Simulation summary

Task: estimate the r2SCAN meta-GGA result for an In atom (bonded to 6 O; 3.90 Å from the defect) at an O vacancy (charge +2; the missing O was bonded to 2 In and 2 Zn; nearest metals Zn at 2.3 Å, In at 2.3 Å, In at 2.3 Å, Zn at 2.8 Å and Zn at 3.2 Å) in amorphous In-Ga-Zn oxide (In:Ga:Zn = 1:1:2) (remark: such values missed their lab check, which had only other elements; a learned potential made the glass).
Answer: quadrupole coupling C_Q of ¹¹⁵In -180 MHz and field-gradient asymmetry η 0.78

Task: estimate the HSE06 hybrid DFT result for missing N atom near the interface of a Si$_2$N$_2$O film on Si(001) (site in the amorphous Si$_2$N$_2$O film, 4.3 Å off interface 1, CN = 3 (Si)) (remark: one site in one model).
Answer: net spin moment (charge state 0) 1 μB, shortest distance across the vacancy, Si-Si (charge state 0) 2.33 Å and largest Hirshfeld spin of one atom, on Si (charge state 0) 0.43 μB

Task: estimate the HSE06 hybrid DFT result for a substitutional F impurity at the O site complexed with a substitutional Y impurity at the Zr site (F$_\text{O}$–Y$_\text{Zr}$) in zircon (ZrSiO$_4$) (charge +1, spin 1/2, about C1 symmetry, nucleus: Y with 7 O at 2.15 to 2.62 Å and 1 F at 2.34 Å, part of the defect, 2.62 Å from the atom with the most spin) (remark: the isotropic part lacks core polarization).
Answer: isotropic ⁸⁹Y hyperfine coupling a 3.93 MHz and axial ⁸⁹Y hyperfine coupling b (A∥ = a + 2b) -1.09 MHz

Q: What does HSE06 hybrid DFT give for Fe on Hf's site in HfSiO4 (space group I41/amd) (charge +1, spin 7/2, about C1 symmetry, nucleus: O with 1 Si at 1.66 Å and 1 Hf at 2.13 Å, 2.82 Å from the atom with the most spin)?
A: The isotropic ¹⁷O hyperfine coupling a is -7.07 MHz, the axial ¹⁷O hyperfine coupling b (A∥ = a + 2b) is -16.1 MHz, the quadrupole coupling eQVzz/h of ¹⁷O is -11.7 MHz, the field-gradient asymmetry η is 0.69, the net spin on the atom (in its Voronoi cell) is 0.704 electrons and the net s spin on the atom (in its PAW sphere) is 0.011 electrons.

Q: What does r2SCAN+rVV10 give for polar orthorhombic (Pca21) Hf0.5Zr0.5O2 with Ga on 3.12% of the cation sites, Sc on 3.12% of the cation sites and compensating vacancies on 1.56% of the O sites (stress-free, one quasi-random Hf15Zr15GaScO63 cell, single domain, axis 1 the long one and 3 along the polarization as counted from fluorite) (remark: not checked against measurements)?
A: The elastic constant C11 is 365 GPa, the elastic constant C22 is 394 GPa, the elastic constant C33 is 393 GPa, the elastic constant C23 is 131 GPa, the elastic constant C13 is 111 GPa and the elastic constant C12 is 146 GPa.

Task: estimate the r2SCAN on r2SCAN+rVV10 geometries result for a Ta atom (in Cl4Ta; bonded to 4 Cl, and to 2 N of the surface) of reacted TaCl5 (split into Cl4Ta (on Al and N) and Cl (on Al)) on bare AlN (10-10) substrate (coverage = 1.08/nm2) (remark: other products may be lower).
Answer: Bader charge of Ta (ground state) 2.43 e, Bader charge of Ta (with the core hole, counting its charge) 2.13 e and adsorbate's gain of Bader electrons with the core hole (which overstates the charge transfer) 0.74

Task: estimate the r2SCAN+rVV10 result for the etch step HF(g) → F (on 3 Zn) + H (on 1 O), with the surface's O-Zn parted (HF splitting its H-F bond, starting over Zn and O) on fluorinated wurtzite ZnO(10-10) at an F density of 11.9 per square nanometre (lateral cell size: 1.34 nm²) (remark: the saddle covers only a later part of the step; the surface is metastable, as it has a lower form).
Answer: change in the cell's outward dipole (at the transition state, from the surface before the step) -0.07 e Å

Task: estimate the transition-state theory on r2SCAN+rVV10 result for Al/Ru(0001) (single adatom, 1.5% biaxial compression) (remark: not checked against measurements; the program warned about an electronic state; only a scale, as the barrier is under 3 kT).
Answer: rate per path of hopping in the easiest direction (400 °C) 2e+11 s⁻¹